First-principles data

PBEsol ΔSCF on r²SCAN+rVV10 geometries predicts that a Cl atom (in AlCl2; bonded to Al, and to Ir of the surface) of the adsorbed product of the step AlCl3 → AlCl2* + Cl* on clean Ir(111) (coverage = 0.98/nm2) (remark: its lab check passed, but had no case like this; the product may have lower forms) has a core-level Cl 2p3/2 binding energy (from the Fermi level, calibrated to one measured line) of 198.51 eV. ωB97M-V//ωB97X-D3(BJ) gives the gas-phase ion-pair formation e⁻ + Ru(MeCp)(NH2) → Ru(MeCp)⁺ + NH2⁻ + e⁻ (remark: not checked against measurements) a thermochemical threshold energy at 0 K of 8.83 eV. PBE0-D3(BJ)/SMD//B3LYP-D4 with 12 explicit outer waters predicts that the aqueous half-reaction [Sn(OH)2(H2O)4]²⁺ + 2 H⁺ + 2 e⁻ ⇌ [Sn(H2O)5]²⁺ + H2O (remark: the method's mean absolute error on like measurements is 0.19 V) has a standard reduction potential vs SHE of 0.29 V. PBEsol (partly with r²SCAN force constants) + T-matrix and Boltzmann transport gives interstitial F in ZnInGaO4 in R3m (ordered model, charge -1, no free-carrier scattering, averaged over directions) (remark: the same calculation in r2SCAN missed its lab check on dopants that give free carriers; the defect's scattering is probably a little low; the real, disordered material conducts heat much less well) a lattice thermal conductivity at 300 K (1e17 defects/cm³) of 23.2 W/(m K), a lattice thermal conductivity at 300 K (1e18 defects/cm³) of 23.2 W/(m K), a lattice thermal conductivity at 300 K (1e19 defects/cm³) of 22.8 W/(m K), a lattice thermal conductivity at 300 K (1e20 defects/cm³) of 19.9 W/(m K) and a lattice thermal conductivity at 300 K (1e21 defects/cm³) of 12.3 W/(m K). DFT-r2SCAN gives an O atom (bonded to 3 In; to 4 In without the defect; 2.91 Å from the defect) at an O vacancy holding one H (charge -1; as H on metal; the missing O was bonded to 1 In, 1 Ga and 1 Zn; nearest metals Ga at 1.8 Å, Zn at 2.1 Å, In at 2.7 Å, In at 3.0 Å and Zn at 3.0 Å) in a-InGaZnO (In:Ga:Zn = 5:1:6) (remark: such values missed their lab check; a learned potential made the glass; it may ionize in a larger cell; metals trap two of the electrons, and in HSE06 such forms are almost never as stable as charge +1; includes a lasting rearrangement of the glass) a quadrupole coupling C_Q of ¹⁷O of 3.30 MHz and a field-gradient asymmetry η of 0.56. HSE06 on r²SCAN+rVV10 geometries gives free-standing GeO₂ in the rutile structure (P42/mnm, (100) slab, thickness = 5 cation layers) (zero adsorbate coverage) (remark: not checked against measurements) a surface energy (mean of both faces) of 1.04 J/m², an energy relative to the bulk rutile (P42/mnm) phase of 327.4 meV per cation and a magnitude of the difference between its faces' vacuum levels of 0.00 eV. ωB97X-D3(BJ) predicts that the formation of RhH(Me-amd)(NH₂)(CO) from Rh(Me-amd)(CO) and NH₃ by gas-phase oxidative addition (Me-amd: N,N'-dimethylacetamidinate) (remark: a species has a lower, rearranged form) has a N-H distance (broken bond, in the product) of 2.81 Å, a N-H Mayer bond order (broken bond, in the product) of 0.03, a Rh-N distance (new bond in the product) of 1.95 Å, a Rh-N Mayer bond order (new bond in the product) of 0.99, a Rh-H distance (new bond in the product) of 1.50 Å and a Rh-H Mayer bond order (new bond in the product) of 0.94. ωB97M-V//ωB97X-D3(BJ) gives the gas-phase dissociation BH2Br⁺ → BH2⁺ + Br (remark: not checked against measurements) a dissociation energy at 0 K of 2.01 eV.